Simulation summary

Q: What does SevenNet-l3i5 (machine-learned potential) give for manganese gallate (MnGa2O4) [C2/m, #12] (remark: not the ground state)?
A: The lowest zone-centre optic mode frequency (negative when imaginary) is 65.51 cm-1.

Q: What does DFT (r2SCAN) give for a (11-20) slab of MnCuGa (thickness ~8 Å, Ag replacing the outermost Cu atoms)?
A: The E_vac − E_F is 4.65 eV.

Task: estimate the r2SCAN+D3(BJ) result for Mo3ReS4Se4 [Pmm2, #25].
Answer: D(E) averaged from about 0.4 eV below to about 0.4 eV above E_F 0.221 states/eV per atom

Task: estimate the DFT (r2SCAN) result for the (110) surface plane of RuRh3 [P4/mmm, #123] (film thickness 7.5 Å).
Answer: average nearest-neighbour interatomic distance 2.581 Å, distance between the top and bottom atomic planes of the slab 5.603 Å and shortest interatomic distance d_min 2.527 Å